First-principles data

HSE06 with spin-orbit coupling where it matters, at 300 K gives CdAs2 [I4_122] a density-of-states mass of the holes in HSE06 of 0.51 mₑ.
HSE06 with spin-orbit coupling where it matters, at 300 K predicts that CdBaPF [P4/nmm] has a density-of-states mass of the holes in HSE06 of 1.61 mₑ.